Computed values

formula	system	theory	remark	O 1s core ionization energy (relative to the vacuum level of the surface with no adsorbate, calibrated using one experimental peak) [eV]	O 1s BE shift from the substrate signal [eV]	O 1s initial-state shift vs. the substrate line [eV]	O 1s core-level shift from the substrate line (final-state part only) [eV]
amorphous InGaZnO4 with 6.9 OH per nm²	O atom (in Cl2HHfO; bonded to H and Hf, and to Ga of the surface; donating an H bond to O) of the adsorbed product of the step O-HfCl3* + H2O → O-HfCl2(OH)* + HCl (earlier: HfCl4 binds at O-H and loses Cl as HCl), coverage 0.86 per nm²	r²SCAN ΔSCF on r²SCAN+rVV10 geometries	its lab check passed, but had no case like this; one small patch, and a learned potential made the glass; the surface is metastable, as it has a lower form; the product may have lower forms	535.88	1.34	0.13	1.21